formula; symmetry; case; method; result
orthorhombic La3ScS6; Pnnm; temperature: 300 K; r2SCAN meta-GGA; "median speed of heat-carrying phonons along the highest-κ direction 1.7 km s⁻¹; median lifetime of the phonons responsible for heat conduction along the easiest heat-flow direction 6.0 ps"
rhombohedral InTe (indium(II) telluride); R-3m; temperature: 300 K; r²SCAN+rVV10; "median speed of heat-carrying phonons along the highest-κ direction 1.2 km s⁻¹; median lifetime of the phonons responsible for heat conduction along the easiest heat-flow direction 59 ps"
CdCl2; R-3m; at 300 K; r²SCAN+rVV10; "median speed of heat-carrying phonons along the highest-κ direction 1.7 km s⁻¹; median lifetime of the phonons responsible for heat conduction along the easiest heat-flow direction 6.9 ps"
HfSnO4; I-4m2; at 300 K; r2SCAN meta-GGA; "median speed of heat-carrying phonons along the lowest-κ direction 2.0 km s⁻¹; median phonon scattering time for heat-carrying modes in the direction of poorest heat conduction 26 ps"
tetragonal Bi2OS2; P4/nmm; temperature: 300 K; r²SCAN+rVV10; "median speed of heat-carrying phonons along the lowest-κ direction 1.5 km s⁻¹; median phonon scattering time for heat-carrying modes in the direction of poorest heat conduction 41 ps"
rhombohedral ZrSe2 (zirconium(IV) selenide); R-3m; temperature: 600 K; r²SCAN+rVV10; "median speed of heat-carrying phonons along the lowest-κ direction 2.0 km s⁻¹; median phonon scattering time for heat-carrying modes in the direction of poorest heat conduction 28 ps"
monoclinic CuInW2O8; C2/c; temperature: 300 K; r2SCAN meta-GGA; "median speed of heat-carrying phonons along the lowest-κ direction 1.8 km s⁻¹; median phonon scattering time for heat-carrying modes in the direction of poorest heat conduction 12 ps"
orthorhombic Si2Se; Cmcm; temperature: 300 K; r²SCAN+rVV10; "median speed of heat-carrying phonons along the lowest-κ direction 1.5 km s⁻¹; median phonon scattering time for heat-carrying modes in the direction of poorest heat conduction 72 ps"
MgGa2Te4; P-42m; at 300 K; r²SCAN+rVV10; "median speed of heat-carrying phonons along the highest-κ direction 1.3 km s⁻¹; median lifetime of the phonons responsible for heat conduction along the easiest heat-flow direction 29 ps"
monoclinic CsGa3S5; P21/c; temperature: 300 K; r²SCAN+rVV10; "median speed of heat-carrying phonons along the highest-κ direction 1.3 km s⁻¹; median lifetime of the phonons responsible for heat conduction along the easiest heat-flow direction 11 ps"
trigonal Pr2O2(CN2); P-3m1; temperature: 300 K; r2SCAN meta-GGA; "median speed of heat-carrying phonons along the lowest-κ direction 2.3 km s⁻¹; median phonon scattering time for heat-carrying modes in the direction of poorest heat conduction 17 ps"
monoclinic Fr2Ti2O5; C2/m; temperature: 600 K; r²SCAN+U; "median speed of heat-carrying phonons along the highest-κ direction 1.6 km s⁻¹; median lifetime of the phonons responsible for heat conduction along the easiest heat-flow direction 0.65 ps"
monoclinic KNaSi2O5; P21/c; temperature: 300 K; r2SCAN meta-GGA; "median speed of heat-carrying phonons along the lowest-κ direction 2.0 km s⁻¹; median phonon scattering time for heat-carrying modes in the direction of poorest heat conduction 5.1 ps"
rhombohedral MnGe2Te4; R-3m; temperature: 300 K; r²SCAN+rVV10; "median speed of heat-carrying phonons along the lowest-κ direction 0.72 km s⁻¹; median phonon scattering time for heat-carrying modes in the direction of poorest heat conduction 20 ps"
rhombohedral TlBS2; R-3m; temperature: 300 K; r2SCAN meta-GGA; "median speed of heat-carrying phonons along the lowest-κ direction 1.3 km s⁻¹; median phonon scattering time for heat-carrying modes in the direction of poorest heat conduction 11 ps"
monoclinic HgMoO4 (mercuric molybdate); C2/c; temperature: 300 K; r2SCAN meta-GGA; "median speed of heat-carrying phonons along the highest-κ direction 1.7 km s⁻¹; median lifetime of the phonons responsible for heat conduction along the easiest heat-flow direction 10 ps"
AsP3; Cm; at 600 K; r²SCAN+rVV10; "median speed of heat-carrying phonons along the highest-κ direction 2.7 km s⁻¹; median lifetime of the phonons responsible for heat conduction along the easiest heat-flow direction 8.4 ps"
Na2Mo2O7; Cmce; at 300 K; r2SCAN meta-GGA; "median speed of heat-carrying phonons along the lowest-κ direction 1.6 km s⁻¹; median phonon scattering time for heat-carrying modes in the direction of poorest heat conduction 4.8 ps"
orthorhombic GaCrSe3; Pnma; temperature: 600 K; r2SCAN meta-GGA; "median speed of heat-carrying phonons along the highest-κ direction 1.7 km s⁻¹; median lifetime of the phonons responsible for heat conduction along the easiest heat-flow direction 12 ps"
orthorhombic SrGeOS; Pbcm; temperature: 600 K; r2SCAN meta-GGA; "median speed of heat-carrying phonons along the lowest-κ direction 1.6 km s⁻¹; median phonon scattering time for heat-carrying modes in the direction of poorest heat conduction 11 ps"
α-manganese(III) oxide hydroxide; -; temperature: 600 K; r²SCAN+U; "median speed of heat-carrying phonons along the highest-κ direction 3.9 km s⁻¹; median lifetime of the phonons responsible for heat conduction along the easiest heat-flow direction 3.2 ps"
Co3(C2O4)(SeO3)2; C2/m; at 300 K; r²SCAN+U; "median speed of heat-carrying phonons along the lowest-κ direction 1.4 km s⁻¹; median phonon scattering time for heat-carrying modes in the direction of poorest heat conduction 6.5 ps"
orthorhombic FeSbO4 (ferric antimonate); Cmmm; temperature: 300 K; r²SCAN+U; "median speed of heat-carrying phonons along the lowest-κ direction 2.7 km s⁻¹; median phonon scattering time for heat-carrying modes in the direction of poorest heat conduction 14 ps"
Al3Te3I; Pnma; at 300 K; r²SCAN+rVV10; "median speed of heat-carrying phonons along the highest-κ direction 1.3 km s⁻¹; median lifetime of the phonons responsible for heat conduction along the easiest heat-flow direction 15 ps"